DFT results

At the r2SCAN+rVV10 level, perovskite KNbO3 ((111) film at +2% biaxial strain, space group Cm, pseudocubic axes a ≤ b ≤ c) (remark: not checked against measurements) shows a unit cell parameter a of 4.041 angstrom, a length of lattice vector b of 4.050 angstrom, a unit cell parameter c of 4.050 angstrom, a V_cell/Z of 66.24 Å^3, a mean metal–anion–metal bridging angle between octahedra of 170.2 ° and a largest absolute difference between a cell angle and 90° of 1.2 °.

According to r²SCAN, SnO2 (P42/mnm) (rutile-type, pulled along [001] with all other stress components at zero) has a lateral strain in the [100] direction at 15% elongation of -4.6 %, a lateral strain in the [100] direction at 17.5% elongation of -5.2 % and a lateral strain in the [100] direction at 20% elongation of -5.8 %.

At the TASK level, a V_S–F pair near the amorphous HfO2/1L WS2 heterointerface (located in the single layer of WS2, 1.5 Å off interface #1) (remark: one site in one model; shallow levels aren't counted) shows a most stable charge state for EF at the valence band maximum of monolayer WS2 of 1 e and a most stable charge state for EF at the CBM of single-layer WS2 of 0.00 e.

According to ωB97X-D3(BJ), the initial complex formed between NiCl2 and SiHCl in the gas phase en route to the insertion product Ni(SiHCl2)Cl (spin triplet) has an entropy with respect to the infinitely separated reactants (298 K, 1 bar) of -142.9 J/(mol K), an additional inter-reactant Ni–Cl bond distance of 2.25 angstrom, a MBO of the extra Ni–Cl bond between the two reactants of 0.63, a Hirshfeld charge of the first reactant fragment of 0.04 e and a spin density summed over the first reactant's atoms of 1.92.